DFT results

HfZrO4 (Pc), Al on Hf's site next to Ga on Hf's site, polar orthorhombic phase, Hf and Zr in alternate (001) planes, charge -1, spin 1/2, about C1 symmetry, nucleus: Zr with 7 O at 2.02 to 2.31 Å, 2.22 Å from the atom with the most spin | hybrid DFT (HSE06) (remark: this charge is never the stable one; the isotropic part is numerically unsure by about 3 MHz; the isotropic part lacks core polarization) | ⁹¹Zr Fermi contact term A_iso 6.47 MHz
monoclinic O₂Zr (P2₁/c, #14), Al_{Zr}-C_{O} associate, charge +2, spin 1/2, on the O site with 3 Zr at a mean 2.09 Å, about C1 symmetry, nucleus: Zr with 6 O at 2.02 to 2.29 Å and 1 C at 2.63 Å, 2.63 Å from the atom with the most spin | hybrid DFT (HSE06) (remark: the isotropic part is numerically unsure by about 3 MHz; the isotropic part lacks core polarization) | ⁹¹Zr Fermi contact term A_iso 9.07 MHz